Simulation summary

## a 3-atom Ir cluster on Si(100)-(2×1), with one Cl on each dimer atom, lowest form found, including any reaction with the surface
r²SCAN+rVV10 results
remark: this method missed its lab check; may include a change of the surface itself; an atom lies within the surface; it reacts with the surface, and a lower structure may well be missing
per-atom energy with the bulk metal as zero: 1.15 eV
cluster binding energy per atom with respect to atoms in vacuum (> 0 if bound): 6.42 eV

## a 6-atom Mo cluster on bare TiN(111), ending in Ti, lowest form found, unreacted with the surface
PBEsol results
remark: the same calculation in r2SCAN+rVV10 missed its lab check; a larger cell may hold a lower, longer shape; the slab's magnetism may be an artefact
per-atom energy with the bulk metal as zero: 0.97 eV
cluster binding energy per atom with respect to atoms in vacuum (> 0 if bound): 6.15 eV
energy cost of dividing into two surface-bound clusters with 4 and 2 atoms: 0.92 eV
energy cost of dividing into two surface-bound clusters with 3 and 3 atoms: 1.49 eV